Formula & Symmetry & Case & Functional & Remark & Maximum zone-center phonon frequency (no LO-TO splitting) [cm-1] & lab value \\
\hline
rocksalt tin monoarsenide & #225 & - & PW91 & without LO-TO splitting & 80 & - \\
B2 nickel monoaluminide & - & uniaxially strained by +2% along [111], zero transverse strain & EAM (force field) & without LO-TO splitting & 320 & - \\
AuMnSb & F-43m & - & r2SCAN & not the ground state; without LO-TO splitting & 136 & - \\
ordered Mg0.5Zn0.5O & #166 & under biaxial strain of +1.5% in the (0001) plane & rigid-ion Morse (force field) & without LO-TO splitting & 691 & - \\
NaAgNb2O6 & #146 & - & SevenNet-0 (machine-learned potential) & without LO-TO splitting & 858 & - \\
δ-tungsten mononitride & - & pressurized to 4 GPa & PBEsol & without LO-TO splitting & 495 & - \\
Hf2Zr2C3N & R3m & - & PET-MAD-S 1.6 (machine-learned potential) & without LO-TO splitting & 648 & - \\
ordered W0.5Mo0.5SeTe & #187 & - & SevenNet-0+D3(BJ) (machine-learned potential) & without LO-TO splitting & 339 & - \\
NaVO2S & P4/mmm & on the lattice of NaTaO2S & PBEsol & without LO-TO splitting & 408 & - \\
AlScSi2O7 & #5 & - & PBE & without LO-TO splitting & 1047 & - \\
L12 ScIr3 & #221 & at the lattice parameters of ScPt3 & PBEsol & without LO-TO splitting & 242 & - \\
Y2InN3 & #139 & - & LDA & without LO-TO splitting & 579 & - \\
MgSc2GeO6 & #14 & - & MACE-MPA-0 (machine-learned potential) & without LO-TO splitting & 662 & - \\
ZnSnSb2 & I-42d & -0.8% uniaxial strain along [001] & PET-MAD-S 1.6 (machine-learned potential) & without LO-TO splitting & 204 & - \\
white tin (elemental tin) & - & under biaxial strain of +1% in the (001) plane & PBEsol & without LO-TO splitting & 125 & Sn (β-Sn, I41/amd): highest zone-centre phonon = 126.6 cm⁻¹ (Γ5 mode, zero-pressure value of fit to pressure data, Raman spectroscopy) \\
ordered Mg0.5Zn0.5Al2O4 & #216 & - & MACE-MPA-0+D3(BJ) (machine-learned potential) & without LO-TO splitting & 746 & - \\